{"formula": "TaWMoN3", "sg": "Pmn21, no. 31", "case": "neutral missing N atom (VN) (next to 2 Mo, 3 Ta and 1 W), 24 atoms per supercell, pure elements as reference", "xc": "WC", "remark": "doubtful: it includes the strain energy of another functional's geometry", "formation energy E_f [eV]": 2.59}
{"formula": "ZrNb2TaSi8", "sg": "C222, no. 21", "case": "neutral missing Nb atom (VNb), 36 atoms per supercell, pure elements as reference", "xc": "DFT (PBE)", "formation energy E_f [eV]": 3.70}
{"formula": "PtAu3Ag", "sg": "P1", "xc": "PET-OMat-S (machine-learned potential)", "V/N [Å³ per atom]": 17.3}
{"formula": "griceite (lithium fluoride)", "case": "Cd at the Li position (CdLi), 1 out of 16", "xc": "r2SCAN meta-GGA", "total spin moment per cell [μB]": 1, "largest atomic spin magnetic moment [μB]": 0.258}